Crystal & System & Method & Remark & Barrier to permeation (highest point of the easiest path through the glass, relative to the free gas, median over 5 cells) [eV] & Barrier to diffusion (highest point of the easiest path through the glass, relative to the lowest site, median over 5 cells) [eV] \\
\hline
amorphous SiO2 of low density & one Ne atom & PBE0-D3(BJ) on r2SCAN+rVV10 geometries & not checked against measurements; the glass is a bond-switching model; in some cells the barrier is only a lower bound for its path, or a lower path may be missing, or the top is approximate, as no saddle converged & -0.05 & 0.02 \\